Calculated properties

gaseous OsH3, name: osmium trihydride by ωB97X-D3(BJ) → ZPE correction 0.556 eV
tetragonal titanium diantimonide (I4/mcm), r²SCAN geometry by PBEsol → G/A (ballistic) across (001) 0.116 ×10¹⁵ S/m², G/A (ballistic) across (100) 0.0980 ×10¹⁵ S/m², G/A (ballistic) across (110) 0.0963 ×10¹⁵ S/m², G/A (ballistic) across (101) 0.110 ×10¹⁵ S/m², G/A (ballistic) across (111) 0.109 ×10¹⁵ S/m²